Computed values

DFT-r2SCAN gives a (010)-oriented La5Gd3O12 surface [P1, triclinic] (GdO3 termination above La, from the bulk band edges) an ionization potential (IP) of 4.5 eV.
DFT-HSE06 predicts that S on O's site next to Sn on Hf's site in monoclinic HfO2 [P21/c] (remark: S_O–Sn_Hf(+8) has rearranged away from the named sites; the host may rearrange around S_O–Sn_Hf(+8); S_O–Sn_Hf(+8) may not be converged; a level of S_O–Sn_Hf may be missing) has a metastable (7+/8+) level relative to the valence band maximum of 3.12 eV and a metastable (7+/8+) level's depth below the conduction band minimum of 2.57 eV.
r2SCAN with HSE06 band edges gives vanadium replacing Zr in t-zirconium oxide (remark: further charges may be stable) an E_ZPL (hole capture, initial charge 0) of 2.86 eV, a lattice relaxation energy for hole capture by the 0 charge state of 1.09 eV, a mean phonon energy ħω for hole capture at q = 0 of 68 meV, a S (Huang–Rhys, lower bound) for h⁺ capture at q = 0 of 16.1, a classical NMP hole-capture barrier (initial charge state 0) of 0.72 eV and a luminescence band maximum for radiative capture of a hole by the defect with charge 0 of 1.77 eV.
r2SCAN+rVV10 predicts that a (321)-oriented barium telluride surface [Pm-3m, cubic] (BaTe termination above BaTe) has a γ_surf of 0.5 J/m^2.
DFT-r2SCAN gives the (101) surface of Y3C4 [P4/mnc] (ending in C over C) a work function of 3.4 eV.
DFT-r2SCAN gives a (112)-oriented Rh2CoSb surface [I4/mmm, tetragonal] (Rh2CoSb termination above Rh2CoSb) a γ_surf of 1.4 J/m^2.
r2SCAN+U gives the (011) surface plane of pauflerite (vanadium oxysulfate) (half a layer of O termination above S, half a layer of O and 2 O, from the bulk band edges) an electron affinity of 7.0 eV.
DFT-r2SCAN gives a (010)-oriented BaNi2Ge surface [Pmmn, orthorhombic] (Ni termination above BaGe) a mean tensile surface stress (τ11 + τ22)/2 of 0.5 N/m.
DFT-HSE06 predicts that a (101)-oriented stannite-type CuZn2GaS4 surface (half a layer of Cu termination above S, from the bulk band edges) has an ionization potential (IP) of 6.2 eV.
DFT-r2SCAN predicts that the (001) surface of Zr6O2N [Pnnm] (ending in Zr2O over Zr2N) has a shift of the outer O atoms toward the vacuum, relative to the slab midplane of -0.25 Å and a shift of the outer Zr atoms toward the vacuum, relative to the slab midplane of -0.08 Å.
DFT-r2SCAN gives the (10-11) surface of LiMg4Os2H13 [P63/mmc] (ending in MgH over MgH3) a calculated surface band gap of 2.29 eV.
DFT-r2SCAN gives a (001)-oriented chalcopyrite BeSnAs2 surface (half a layer of As termination above BeSn) a shift of the outer As atoms toward the vacuum, relative to the slab midplane of 0.02 Å.
r2SCAN+rVV10 gives the (010) surface of SnSiS3 [P21/c] (ending in S over Sn) a mean tensile surface stress (τ11 + τ22)/2 of 0.1 N/m.
DFT-r2SCAN predicts that a (10-11)-oriented CaMn2As2 surface [P-3m1, trigonal] (Mn termination above As) has a mean tensile surface stress (τ11 + τ22)/2 of 0.3 N/m.
DFT-r2SCAN predicts that a self-trapped hole in Hg2Ge2AsP3 [C2] (remark: no self-trapped carrier was found) has a polaron self-trapping energy of 0.00 eV.
r2SCAN with HSE06 band edges predicts that La on Sr's site in KSrCoH6 [F-43m] (in equilibrium with the phases into which the crystal would decompose) (remark: further charges may be stable) has a formation energy in the +1 charge state with the Fermi level at the valence band maximum of -3.07 eV.